DFT results

Sr4Ta2O9 (P-3c1) by DFT-r2SCAN → average atomic basin volume of strontium from Bader analysis 17.2 Å^3, average atomic basin volume of tantalum from Bader analysis 9.5 Å^3, average atomic basin volume of oxygen from Bader analysis 15.7 Å^3
hafnium manganese phosphide (HfMn4P2) (No. 136) by DFT-r2SCAN → plasma frequency ωp 1.99 eV, rms Fermi velocity ⟨v_F²⟩^(1/2) 1.66 ×10⁵ m/s, ρλ 24.0 ×10⁻¹⁶ Ω m², min. plasma freq. 1.77 eV, highest plasma frequency ωp in any direction 2.09 eV, resistivity × MFP along the best axis 22.2 ×10⁻¹⁶ Ω m²